First-principles data

With DD-PBE0 on HSE06 geometries, we obtain for Hf on Ge's site next to a vacancy of O in α-quartz GeO2 in P3121 (charge +1, spin 1/2, about C1 symmetry, nucleus: Ge with 4 O at 1.73 to 1.75 Å, 3.19 Å from the atom with the most spin) (remark: this charge is never the stable one) an e²qQ/h of ⁷³Ge of 9.81 MHz and a net spin within the atom's Voronoi cell of 0.012 electrons.